Simulation summary

1. GaN with SiO2 films on its polar faces, Ga dangling bond (backed by three N) with Si in place of the Ga (charge 0; 0.6 Å into the GaN from the interface at the Ga face (0001) of GaN; nearest its centre are Si at 0.0 Å, N at 1.9 Å and N at 1.9 Å) in a stack: PBEsol on HSE06 geometries (remark: atoms' shifts narrowly missed their lab check; one small model of the interface) initial-state Ga 2p BE shift due to the defect for the atom with the lower of 2 distinct values 3.2 Å from its center 0.08 eV, change in Ga 2p binding energy on introducing the defect (initial-state model, single atom, higher in value of 2 kinds of site 3.2 Å from the defect centre) 0.14 eV, initial-state Ga 2p binding energy shift due to the defect, for a single atom 3.3 Å from the defect centre 0.04 eV, initial-state Ga 2p binding energy shift due to the defect, for a single atom 3.4 Å from the defect centre 0.11 eV, initial-state O 1s binding energy shift due to the defect, for a single atom 3.4 Å from the defect centre 0.03 eV, initial-state O 1s binding energy shift due to the defect, for a single atom 3.5 Å from the defect centre 0.00 eV